First-principles data

r2SCAN+rVV10 gives tetrakis(ethylmethylamido)hafnium adsorbed on a full inhibitor layer of butanal (bound by butanal → C4H7O* + ½ H2; 4.0 per nm²), less one molecule per cell, on clean W(110) (supercell area of 1.48 nm²) (remark: not checked against measurements) a molecular adsorption energy (negative if bound) of -1.12 eV.
ωB97M-V//r2SCAN+rVV10 gives aniline adsorbed on non-crystalline Si<sub>3</sub>N<sub>4</sub> with areal densities of 4.3 F and 4.3 NH per square nanometre (supercell area of 1.16 nm²) (remark: not checked against measurements; one patch of a glass that a learned potential made; the slab has a lower form) a molecular adsorption energy (negative if bound) of -0.98 eV.